Calculated properties

| Crystal | Symmetry | Case | Method | Remark | Result |
|---|---|---|---|---|---|
| MnS$_2$ | R$\bar{3}$m | +3.6% biaxial strain in the (0001) plane | r²SCAN+rVV10 | - | softest optical mode frequency at q = 0 (negative if unstable) 252.1 cm-1 |
| Cr$_3$MnGa$_2$ | P4mm | - | HSE03 | - | softest optical mode frequency at q = 0 (negative if unstable) 139.5 cm-1 |
| ScInAl2N4 | P-4m2 | at 5 GPa | DFT-r2SCAN | - | softest optical mode frequency at q = 0 (negative if unstable) 116.7 cm-1 |
| LiScNiSi | F$\bar{4}$3m | - | Hartree-Fock | - | softest optical mode frequency at q = 0 (negative if unstable) 176.5 cm-1 |
| CuNO$_3$ | R$\bar{3}$c | - | PBEsol+U | - | softest optical mode frequency at q = 0 (negative if unstable) 63.67 cm-1; average high-frequency dielectric constant 4.726; orientationally averaged refractive index in the long-wavelength limit 2.174 |
| Hf$_4$RuAl | I422 | - | PET-OMat-S (machine-learned potential) | - | softest optical mode frequency at q = 0 (negative if unstable) 41.09 cm-1 |
| Lu$_2$IClBr$_4$ | P1 | on the lattice of In2IClBr4 | rVV10 | - | softest optical mode frequency at q = 0 (negative if unstable) 42.87 cm-1 |
| Cs3AgMoWO8 | P3m1 | - | DFT-r2SCAN | - | softest optical mode frequency at q = 0 (negative if unstable) 33.12 cm-1 |
| PtBiTe | Pmn2$_1$ | - | DFT-r2SCAN | - | softest optical mode frequency at q = 0 (negative if unstable) 54.85 cm-1 |
| NaH3N3C3O3Cl | R3m | -1.5% biaxial strain in the (0001) plane | DFT-PBEsol | - | softest optical mode frequency at q = 0 (negative if unstable) 42.78 cm-1; average high-frequency dielectric constant 2.356; orientationally averaged refractive index in the long-wavelength limit 1.535; extraordinary minus ordinary refractive index -0.257 |
| InGa3P2Sb2 | C2 | - | DFT-PBEsol | - | softest optical mode frequency at q = 0 (negative if unstable) 58.42 cm-1 |
| PtPb$_3$SeTe$_3$ | R3m | - | GFN1-xTB (tight binding) | doubtful: it relaxed to a cell whose proportions differ from the given one's by over 8% | softest optical mode frequency at q = 0 (negative if unstable) 48.43 cm-1 |